First-principles data

- Al2MgY3 in P-3m1: DFT (r2SCAN) avg. Im ε_inter for λ from 800 to 2500 nm 19
- Sc2Sr3O5Se in P4/mmm: r2SCAN with spin–orbit coupling electronic band gap at the r2SCAN+SOC level 3.59 eV
- HgCo2Gd2 in Cmmm: DFT (r2SCAN) absorptive part of the interband relative permittivity at 3 eV 12, absorptive part of the interband relative permittivity at 5 eV 6.2
- InZnPd6Ba2 in R-3: DFT (r2SCAN) closest Pd–Zn contact distance 2.54 Å, closest Pd–In contact distance 2.69 Å, closest Ba–Pd contact distance 3.22 Å
- MnIr2Ga4 in R-3m: DFT (r2SCAN) density of states at the Fermi level with spin-orbit coupling 0.26 per eV per atom
- SrPd4Sn6 in I-42m: DFT (r2SCAN) ρλ figure of merit along the worst transport axis 22.1 ×10⁻¹⁶ Ω m²
- Ga4Au3MgCa2 in P-4m2: DFT (r2SCAN) number of 5d electrons per gold atom in filled states 9.6, mean energy of the filled gold 5d states measured from the Fermi level -5.19 eV, number of 4s electrons per gallium atom in filled states 1.4, mean energy of the filled gallium 4s states measured from the Fermi level -6.38 eV, number of 4p electrons per gallium atom in filled states 2.7, mean energy of the filled gallium 4p states measured from the Fermi level -2.82 eV
- TlLiBr4 in I-4: r2SCAN+rVV10 B/G 2.18, longitudinal speed of sound 2.01 km/s, transverse sound velocity 1.07 km/s, average speed of sound 1.19 km/s, Debye characteristic temperature 113 K, lower limit of lattice thermal conductivity 0.23 W/(m K)